Computed values

Q: What does MACE-MPA-0 (machine-learned potential) give for Sr₈AuN₄ (No. 166)?
A: The Voigt–Reuss–Hill shear modulus is 17.26 GPa, the polycrystalline Young's modulus (Hill) is 44.18 GPa, the c$_{11}$ is 73.32 GPa, the c$_{12}$ is 23.50 GPa, the c$_{13}$ is 14.89 GPa and the c$_{33}$ is 53.28 GPa.

Q: What does HSE06+D3 give for xenon(IV) fluoride (I4/m, No. 87)?
A: The length of lattice vector a is 5.590 Å, the density ρ is 4.033 g/cm^3, the mean nearest-neighbor separation is 1.949 Å, the shortest bond length from F to its first coordination sphere is 1.949 Å and the maximum first-shell F–neighbour separation r$_{max}$ is 1.949 Å.
Experiment gives XeF4 (solid, P21/c) a density of 4.1 g/cm³ (monoclinic).

Q: What does DFT-PBEsol give for intermetallic Fe$_7$RhNi$_2$ (P3m1, No. 156) (remark: doubtful)?
A: The density ρ is 9.555 g/cm^3, the mean nearest-neighbor separation is 2.410 Å, the length of lattice vector a is 2.489 Å, the unit cell dimension c is 19.79 Å and the mean distance between the iron site and the 12 closest atoms is 2.457 Å.

Q: What does DFT-r2SCAN give for Rb2Li4UO6 (P-3m1)?
A: The harmonic average of the effective mass of holes over crystal directions is 1.883 m₀.

Task: estimate the PET-OMAD-S (machine-learned potential) result for Ag2Cu4Pt (Imm2).
Answer: lowest zone-center optical phonon frequency (negative if imaginary) 52.20 cm⁻¹

Task: estimate the DFT-r2SCAN result for the magnesium tin sulfide Mg$_2$SnS$_4$ (P-3m1, No. 164).
Answer: bulk modulus B 55 GPa

Q: What does PET-OMat-S (machine-learned potential) give for the cesium nickel fluoride Cs$_2$NiF$_5$ (P4/mmm, No. 123)?
A: The volume per atom is 22 Å³/atom.

Q: What does DFT-r2SCAN give for intermetallic Sc$_2$PtPdGa$_2$ (P-6m2, No. 187) (using the Ti$_2$PtPdGa$_2$ cell parameters)?
A: The mean nearest-neighbor separation is 2.590 Å and the mean distance between the scandium site and the 14 closest atoms is 2.856 Å.

Q: What does DFT-HSE06 give for Ba$_4$PBiSe (I4mm, No. 107)?
A: The formation enthalpy is -1.2 eV atom⁻¹.

Task: estimate the DFT (LDA) result for L12 Ni3Fe (Pm-3m) (+4.5% biaxial strain in the (111) plane).
Answer: magnetization M 1.2 μ_B/atom
When unstrained Ni3Fe (Cu3Au type, Pm-3m) is measured, the saturation moment per atom is 1.2 μB (0 K, ordered state).

Task: estimate the LC-ωPBE result for CdBe2S3 (Cc).
Answer: computed VBM–CBM gap 8.8 eV

Task: estimate the DFT (LDA) result for intermetallic Ba$_2$Cu$_4$Sn$_3$Bi (P-4m2, No. 115) (biaxially strained by +2% in the (100) plane) (remark: doubtful).
Answer: electronic DOS in a window of about ±0.2 eV centered on the Fermi energy 0.539 states/eV per atom